Compound, Space group, System, Method, Remark, Result
Zn2SSe, P3m1, "(11-20) surface, 7.8 Å film", LDA, -, CBM depth below vacuum 3.91 eV
K5Cl3Br2, "C2/m, #12", "(1 0 0) surface, 6.6 Å thick film", GGA-PBE, -, surface energy σ 0.37 J/m2
Au2Ni3Sn2, "C2/m, #12", "(0 0 1) surface, 10.0 Å thick film", GGA-PBE, -, vacuum work function 4.36 eV
BNbO4, I41/amd, "(110) surface, 8.7 Å film", LDA, -, surface energy σ 1.81 J/m2
anti-CdI2-type Ti2O, -, "(11-20) surface, 6.0 Å thick film", GGA-PBE, -, average distance from each atom to its closest neighbor 2.027 Å; film thickness (nucleus to nucleus) 4.274 Å; smallest interatomic separation 1.982 Å
ScGaO3, "P63/mmc, #194", -, MACE-MPA-0 (machine-learned potential), -, cell volume per atom 11.4 Å^3/atom
MnZnAl4Te8, "P1, #1", "neutral aluminum vacancy (site 2 of 2), calculated in a cell of 28 atoms", GGA-PBEsol, -, average outward relaxation of the first-neighbor shell around the defect -0.285 Å; maximum host-atom displacement 0.502 Å
LiAgF4, "P21/c, #14", "(0 0 1) surface, 4.0 Å thick film", r2SCAN+SOC, doubtful: it includes the strain energy of another functional's geometry, surface energy σ 0.28 J/m2
Pd7PtGe4Si4, "Pm, #6", -, GGA-PBE, doubtful: it includes the strain energy of another functional's geometry, formation energy referenced to the Pm phases of Pt2GeSi and Pd2GeSi -2.634 meV per atom
Pd12InPb3, Im-3m, -, MACE-MPA-0 (machine-learned potential), -, cell volume per atom 17.3 Å^3/atom
BaSeS, Cc, "(010) surface, 4.8 Å film", HSE06@PBE, -, CBM depth below vacuum 3.13 eV
Si2CGe, "Cm, #8", "substitutional arsenic on the germanium site (site 1 of 2), As doping level: 25%", GGA-PBE, -, average DOS within approximately ±0.4 eV of the Fermi level 0.142 states/eV per atom
TaWCN, "Cm, #8", -, r2SCAN+rVV10, doubtful: it includes the strain energy of another functional's geometry, formation energy referenced to the Pmm2 phases of TaWN2 and TaWC2 -195.0 meV per atom
rock-salt VC, -, "neutral carbon vacancy, calculated in a cell of 32 atoms", RPBE+U, -, average DOS within approximately ±0.4 eV of the Fermi level 0.526 states/eV per atom
MoW3S8, -, two-dimensional crystal, Stillinger-Weber (force field), doubtful: the cell and its end members may not have kept one structure, mixing energy relative to isostructural WS2 and MoS2 sheets 0.053 meV per atom
GeSiP2, "Cm, #8", "(0 1 0) surface, 3.5 Å thick film", BLYP, -, VBM depth below vacuum 4.76 eV
Ti2CN, "R-3m, #166", "(10-10) surface, 3.5 Å thick film", GGA-PBE, -, average DOS within approximately ±0.2 eV of the Fermi level 0.388 states/eV per atom
AuBe, "P213, #198", "substitutional silver on the gold site, sublattice concentration 1/16", GGA-PBE, doubtful, average DOS within approximately ±0.4 eV of the Fermi level 0.201 states/eV per atom
TaNb3, "Fm-3m, #225", "(1 1 0) surface, 6.9 Å thick film", GGA-PBE, -, average DOS within approximately ±0.2 eV of the Fermi level 1.336 states/eV per atom
TbVO4, "I41/amd, #141", -, GGA-PBE, -, max. atomic spin moment m_s 5.835 μB
MoAlB MAB phase, -, -, GGA-PBEsol, -, average DOS within approximately ±0.2 eV of the Fermi level 0.236 states/eV per atom
Al5PSbAs3, "P1, #1", "neutral aluminum vacancy (next to 2 As and 2 Sb), 30-atom supercell, referenced to the pure elements", GGA-PBE, doubtful: it includes the strain energy of another functional's geometry, ΔE_f 2.45 eV
TaTi3, "Fm-3m, #225", -, GGA-PBE, -, average DOS within approximately ±0.4 eV of the Fermi level 1.911 states/eV per atom; spin polarisation near the Fermi level 4.57 %; max. atomic spin moment m_s 0.539 μB
Ta2TiGe2Si4, "C222, #21", -, WC, doubtful: it includes the strain energy of another functional's geometry, formation enthalpy -0.51 eV atom⁻¹